First-principles data

formula  space group  theory  volume at 300 K from a machine-learned potential including vibrational effects [Å^3/atom]
Li₁₈ZnNi₃Mn₄(CO₃)₈F₁₈  P-1  a learned potential, at 300 K with vibrations, on a structure that the potential relaxed and DFT didn't  9.03
MgNi  Fd-3m  a learned potential, at 300 K with vibrations, on a structure that the potential relaxed and DFT didn't  15.21
Sc₂GaS₄  R-3m  a learned potential, at 300 K with vibrations, on a structure that the potential relaxed and DFT didn't  24.52
MgAl₆SnSb₈  P-42m  a learned potential, at 300 K with vibrations, on a structure that the potential relaxed and DFT didn't  30.07